First-principles data

Compound & Symmetry & System & Functional & Remark & Substitution energy [eV] \\
\hline
CoRu3Y2Si4 & P-4m2 & Co-site Fe, 1 in 4 & DFT (r2SCAN) & - & 0.68 \\
6R-TaS2 & R3m & Na substituting for Ta (site 2 of 2), 1 in 8 & PET-OMAD-S (machine-learned potential) & doubtful: it includes the strain energy of another functional's geometry & 3.72 \\